Simulation summary

Q: What does MACE-MPA-0 (machine-learned potential) give for neutral interstitial Pt (Pt_i) in Pt2BiSb (space group P-6m2) (vs. pure elements, 32 atoms/cell)?
A: The defect formation enthalpy ΔHf is 0.7 eV.

Q: What does PBEsol give for the neutral He interstitial (He_i) in PuRhGa (space group P31m) (vs. pure elements, 27 atoms/cell) (remark: not the ground state)?
A: The defect formation enthalpy ΔHf is 2.5 eV.

Task: estimate the PET-OMAD-S (machine-learned potential) result for the neutral H interstitial (H_i) in Nb3W5 (space group Im-3m) (niobium-rich, 32 atoms/cell).
Answer: defect formation enthalpy ΔHf 0.1 eV

Q: What does r²SCAN give for neutral Ta on the P site (TaP) (site 2 of 2) in ordered Ta0.5Nb0.5P (space group Pc) (vs. pure elements, 32 atoms/cell)?
A: The defect formation enthalpy ΔHf is 5.7 eV.